When a C atom (in C10H14CuO4; bonded to O and 2 C, and to 2 Mo of the surface) of the adsorbed product of the step Cu(acac)2 → Cu(acac)* + acac* on adsorbate-free Mo (110) facet (surface concentration Γ = 0.89 nm⁻²) is calculated with RPBE ΔSCF on r2SCAN+rVV10 geometries (remark: not checked against measurements; the product may have lower forms), the C 1s CLS relative to C coordinated to 4 H in an isolated CH₄ molecule, with the pre-adsorption surface work function added is -0.86 eV. When a C atom (bonded to H, 2 C and Ru, and to Ru of the surface) of intact adsorbed (benzene)(1,3-cyclohexadiene)ruthenium on Ru(0001), with a quarter layer of O in hcp hollows (2×2) (coverage 0.99 per nm²) is calculated with PBEsol ΔSCF on r2SCAN+rVV10 geometries (remark: not checked against measurements), the core-level C 1s binding-energy shift (relative to C bonded to H, 2 C and Ru in gaseous Ru(C6H6)(chd), 1.42, 1.43 and 2.13 Å from its heavy neighbours, after adding the adsorbate-free surface's work function) is -0.11 eV. We ran HSE06 ΔSCF on r2SCAN+rVV10 geometries on a C atom (in C5HF6O2; bonded to O and 2 C; one of 2 alike) of reacted hexafluoroacetylacetone (enol) (split into C5HF6O2 (on Hf) and H (on O)) on clean monoclinic HfO₂(1̄11) surface (surface concentration Γ = 0.76 nm⁻²) (remark: not checked against measurements; other products may be lower; less sure, as electrons probably drifted into a level that the hole pulls down) and found that its C 1s core-electron binding energy (CEBE) shift relative to C attached to O and 2 C in hexafluoroacetylacetone vapor, with heavy neighbors 1.23, 1.43 and 1.54 Å away is -1.49 eV. When a C atom (in C2H8NOSi; bonded to 3 H and N; one of 2 alike) of the adsorbed product of the step O-SiH(NMe2)2* + H2O → O-SiH(NMe2)(OH)* + HNMe2 (earlier: SiH(NMe2)3 binds at O-H and loses NMe2 as HNMe2) on α-cristobalite SiO₂ (101) with silanol number αOH = 4.9 nm⁻² (single silanols) (surface concentration Γ = 0.61 nm⁻²) is calculated with r2SCAN ΔSCF on r2SCAN+rVV10 geometries (remark: not checked against measurements; the product may have lower forms), the shift in carbon 1s binding energy from that of carbon bonded to 3 H and N in tris(dimethylamino)silane vapour is 0.18 eV, the initial-state contribution to the C 1s core-level shift relative to C bonded to 3 H and N in gas-phase SiH(NMe2)3 is 0.65 eV and the final-state (screening) part of the C 1s shift (relative to C bonded to 3 H and N in gaseous SiH(NMe2)3) is -0.47 eV. We ran r2SCAN ΔSCF on r2SCAN+rVV10 geometries on a C atom (bonded to N and 3 C) of intact adsorbed tBuNH2 on amorphous Al2O3 with 7.2 OH per nm² (coverage 0.90 per nm²) (remark: not checked against measurements; one small patch, and a learned potential made the glass; the surface is metastable, as it has a lower form) and found that its core-level C 1s binding-energy shift (relative to C bonded to N and 3 C in gaseous tBuNH2) is 0.55 eV, its initial-state part of the C 1s shift (relative to C bonded to N and 3 C in gaseous tBuNH2) is 1.44 eV and its final-state (screening) part of the C 1s shift (relative to C bonded to N and 3 C in gaseous tBuNH2) is -0.89 eV. When a C atom (bonded to 3 H and N; one of 8 alike) of intact adsorbed Zr(NMe2)4 on (2×1)-reconstructed Si(100) surface with one Si–OH and one Si–H per dimer, all Si–OH on the same side of the row (surface concentration Γ = 0.85 nm⁻²) is calculated with r2SCAN ΔSCF on r2SCAN+rVV10 geometries (remark: not checked against measurements; at best metastable, as a reacted form is lower), the C 1s BE shift vs. C bonded to 3 H and N in TDMAZ vapor is -1.40 eV, the initial-state effect on the C 1s XPS shift from C bound to 3 H and N in the free Zr(NMe2)4 molecule is 0.04 eV and the final-state (screening) part of the C 1s shift (relative to C bonded to 3 H and N in gaseous Zr(NMe2)4) is -1.44 eV.